## trigonal InGa₅As₆ [P3m1]
HSE06 results
theoretical band gap: 0.90 eV

## tetragonal MgHgS₂ [P4/mmm]
LDA results
theoretical band gap: 0.00 eV

## NaBi, film, in (110) orientation,, film thickness ~7 Å, {100}-oriented with respect to the parent cubic axes, Pb in place of the outermost Na
PBE results
theoretical band gap: 0.00 eV

## hexagonal La₂SSe₂ [P-6m2], (11-20) face, 4.6-Å-thick slab
PBEsol results
theoretical band gap: 0.88 eV